First-principles data

Q: What does HSE06 give for near-interfacial V_O defect with one H atom added, a-HfO2 on a-InGaZnO4 (a-HfO2 side of interface 1, d = 1.1 Å) (remark: one site in one model; a nearby site is lower; a lower state of another sort isn't counted; a lower structure may be missing; the passivant doesn't stay bonded at the defect; includes a wider rearrangement of the stack; not checked against measurements)?
A: The binding energy (positive if bound) relative to interstitial H 5.6 Å into the amorphous HfO2 (Fermi level at the VBM of amorphous InGaZnO4) is 2.29 eV and the binding energy (positive if bound) relative to interstitial H 5.6 Å into the amorphous HfO2 (Fermi level at the CBM of amorphous InGaZnO4) is 2.29 eV.